{"compound": "reaction Ru(CH2CHCHCH2)(PhEt)* + O* → Ru(CH2CHCHCH)(PhEt)* + OH* on Ru(0001) precovered with 5.0 O per nm²", "system": "1.59 nm² cell, PhEt: ethylbenzene", "method": "harmonic transition-state theory on RPBE//rev-vdW-DF2", "remark": "a pose with a barely broken bond is lower; an adsorbed state may be short-lived; may be too fast, as any rise to the separated fragments isn't counted", "lg(kf/s⁻¹) at 200 °C, site-normalised, unit coverages": 0.1, "lg(kf/s⁻¹) at 300 °C, site-normalised, unit coverages": 2.4, "lg(kf/s⁻¹) at 400 °C, site-normalised, unit coverages": 4.1}
{"compound": "acid hydrolysis of the Si-O bond of Si(CH2NH2)(OH)2-OSiH3 by H3O⁺ in water (cluster model of a low-k film or silane monolayer)", "system": "with 3 extra explicit water molecules and 1 M etchant, via an associative route", "method": "ωB97M-V/C-PCM//B3LYP-D4", "remark": "this method missed its lab check; in ωB97M-V/SMD it lies below a neighboring minimum, so is no barrier from that side", "ΔG‡(TS1) relative to separated reactants (Si–O formation + 2 H transfers, 25 °C) [kJ/mol]": 24.8, "Gibbs free energy ΔG at 25 °C of the second transition state, in which the Si–O bond breaks and H is transferred, referenced to infinitely separated reactants [kJ/mol]": 26.8}